## adsorbate-free Cu (111) facet, surface Cu atom (bonded to 9 Cu, and to N of the adsorbate; 0.2 Å above the adsorbate-free surface's top heavy atom; one of 2 alike) beside the adsorbed product of the step SiMe3(NMe2) → SiMe3* + NMe2*, adsorbate coverage of 1.14 per nm²
r²SCAN on r²SCAN+rVV10 geometries results
remark: the product may have lower forms
Cu Bader charge (ground state): 0.18 e
Bader charge on core-ionised Cu, counting the hole's positive charge: 0.67 e